First-principles data

| Compound | Symmetry | System | Theory | Remark | Residual resistivity of one spin channel alone (spin parallel to the starting moments) [μΩ cm] | Residual resistivity of one spin channel alone (spin antiparallel to the starting moments) [μΩ cm] |
|---|---|---|---|---|---|---|
| NiSi | Pnma | randomly placed V atoms on Ni sites, 12.0 per 100 lattice sites, or 24% of the Ni sites, begun with parallel moments, atoms at rest, averaged over directions | PBEsol + Kubo-Greenwood | a cell changed shape, which a film might not allow | 410 | 410 |
| VSi2 | P6222 | randomly placed interstitial O atoms, 12.2 per 100 lattice sites, begun with parallel moments, atoms at rest, averaged over directions | r2SCAN + Kubo-Greenwood on PBEsol geometries | not checked against measurements; the true value may be far higher, owing to localization; the host has few or slow carriers, so it may be off severalfold; some moments ended antiparallel, which may not be the lowest order; the interstitials may not be on their most stable site; another site could change it twofold or more; this functional tends to overestimate metals' moments | 920 | 660 |
| amorphous-phase Co35Al65 | - | melt-quenched, begun with parallel moments, atoms at rest | LDA + Kubo-Greenwood on PBEsol geometries | the same calculation in PBEsol missed its lab check on glasses; a learned potential made the glass | 390 | 390 |
| amorphous-phase Co35Ta65 | - | melt-quenched, begun with parallel moments, atoms at rest | r2SCAN + Kubo-Greenwood on PBEsol geometries | the same calculation in PBEsol missed its lab check on glasses; this functional tends to overestimate metals' moments; a learned potential made the glass | 290 | 310 |
| Ru2Al3 | I4/mmm | randomly placed Ru atoms on Al sites, 12.0 per 100 lattice sites, or 20% of the Al sites, begun with parallel moments, atoms at rest, averaged over directions | LDA + Kubo-Greenwood on PBEsol geometries | a cell changed shape, which a film might not allow | 500 | 480 |